| compound | space group | case | method | Bader charge of the Be atom (defect charge +2) [e] | Bader charge of the Be atom (defect charge -2) [e] |
|---|---|---|---|---|---|
| cubic STO | Pm$\bar{3}$m | Be$_\text{Ti}$ defect | r2SCAN | 1.76 | 1.77 |